Calculations on a (001)-oriented surface of rock-salt yttrium nitride (Fm-3m) (12.3 Å film) with HSE06@PBE yield a conduction band minimum below the vacuum level of 2.60 eV.
Calculations on HfSn3Ge2Si2O16 (C2) with PBEsol yield an average distance from Sn to its 4 nearest neighbors of 2.090 Å and an average distance from Hf to its 4 nearest neighbors of 2.113 Å.